Simulation summary

| compound | method | result |
|---|---|---|
| Sn-doped Al36Ga6In6N48 | Our DFT code (r2SCAN, Freysoldt) | energy depth of the (+/−) defect level -0.0115 eV; correlation energy (U) 0.105 eV; photoionization energy 1.21 eV |
| Ge-doped Al38Ga10N48 | Our DFT code (r2SCAN, Freysoldt) | energy depth of the (+/−) defect level 0.187 eV; correlation energy (U) -0.270 eV; photoionization energy 1.81 eV |
| O-doped Al42Ga4In2N48 | HSE (32% exact exchange) with Kumagai-Oba charge correction | energy depth of the (+/−) defect level 0.206 eV; photoionization energy 1.82 eV |
| Sn-doped Al36Ga12N48 | VASP (PBEsol, Makov-Payne) | energy depth of the (+/−) defect level 0.118 eV; correlation energy (U) -0.0551 eV; photoionization energy 1.31 eV |
| S impurity in Al48N48 strained by −1% | VASP (PBEsol, Makov-Payne) | energy depth of the (+/−) defect level -0.0715 eV; correlation energy (U) 0.343 eV; photoionization energy 0.637 eV |
| C impurity in Al44Ga2In2N48 strained by +2% | VASP (PBEsol, Makov-Payne) | energy depth of the (+/−) defect level 0.512 eV; correlation energy (U) 0.151 eV |
| S-doped Al41Ga7N48 | VASP (PBEsol, Makov-Payne) | energy depth of the (+/−) defect level -0.335 eV; photoionization energy 0.689 eV |
| C-doped Al35Ga9B4N48 | VASP (PBEsol, Makov-Payne) | energy depth of the (+/−) defect level 0.602 eV; correlation energy (U) 0.134 eV |